Simulation summary

* tetragonal Zr2Ni2Sn (P4/mbm), r2SCAN-relaxed structure: DFT-r2SCAN mean Fermi velocity vF 4.61 ×10⁵ m/s
* tetragonal LiRh2Si2 (P4/mbm), r2SCAN-relaxed structure: r2SCAN+SOC mean Fermi velocity vF 7.02 ×10⁵ m/s
* fluorite-type PtSn2, r2SCAN-relaxed structure: LAK mean Fermi velocity vF 10.6 ×10⁵ m/s
* orthorhombic SrZn2 (Imma), r2SCAN-optimized geometry with lattice parameters a < c < b: LAK mean Fermi velocity vF 5.74 ×10⁵ m/s
* orthorhombic Hf2CuSi4 (Cmcm), DFT-r2SCAN optimised structure, c0 < a0 < b0: DFT-r2SCAN mean Fermi velocity vF 5.91 ×10⁵ m/s
* tetragonal LuCoGa5 (P4/mmm), r2SCAN-relaxed structure: LAK mean Fermi velocity vF 7.88 ×10⁵ m/s
* rhombohedral zirconium monochloride (R-3m), r2SCAN-relaxed structure: r2SCAN+SOC (remark: without dispersion, so weakly bound layers or chains may lie too far apart; the lattice has imaginary phonons at 295 K in one or more functionals) mean Fermi velocity vF 2.10 ×10⁵ m/s
* trigonal SrGa2H2 (P-3m1), r2SCAN-relaxed structure: r2SCAN+SOC (remark: its Fermi surface is small, so slight doping could change this greatly) mean Fermi velocity vF 5.32 ×10⁵ m/s
* tetragonal YRe4Si2 (P42/mnm), r2SCAN-relaxed structure: DFT-HSE06 mean Fermi velocity vF 4.88 ×10⁵ m/s
* L10 VRh, r2SCAN-relaxed structure: DFT-r2SCAN (remark: the lattice has imaginary phonons at 295 K in one or more functionals) mean Fermi velocity vF 5.36 ×10⁵ m/s
* tetragonal BaPdSn3 (I4mm), r2SCAN-relaxed structure: LAK mean Fermi velocity vF 8.59 ×10⁵ m/s
* cubic PdAsS (P213), r2SCAN-relaxed structure: r2SCAN+SOC mean Fermi velocity vF 3.67 ×10⁵ m/s